crystal & symmetry & method & calculated E_g^dir [eV] & experiment \\
\hline
Mg2SnS4 & Cmmm & r²SCAN & 1.73 & Mg2SnS4 (orthorhombic, Pnma): band gap = 2.05 eV (approximate) \\
BiSF & Pnma & HSE06 & 2.80 & - \\
barium disulfide & I4/mcm & HSE06 & 2.70 & - \\
Nb3TeBr7 & P3m1 & HSE06 & 1.50 & - \\